First-principles data

* CaBi2Te4 (space group R-3m): vdW-DF-cx density 6.87 g/cc, energy above the lowest-energy combination of other phases 23 meV/atom
* FeAu$_{4}$ (space group I4/m): r2SCAN density 16.76 g/cc, energy above the lowest-energy combination of other phases 56 meV/atom, E$_{coh}$ 3.59 eV atom⁻¹, electronic DOS g(E$_{F}$) 0.42 per eV per atom
* Y$_{3}$Ti$_{2}$N$_{4}$ (space group P$\bar{3}$m1): rev-vdW-DF2 density 5.62 g/cc, energy above the lowest-energy combination of other phases 191 meV/atom, electronic DOS g(E$_{F}$) 0.54 per eV per atom
* Nb$_{3}$C$_{2}$ (space group C2/m): r2SCAN+rVV10 density 7.70 g/cc, energy above the lowest-energy combination of other phases 23 meV/atom, E$_{coh}$ 7.79 eV atom⁻¹, electronic DOS g(E$_{F}$) 0.48 per eV per atom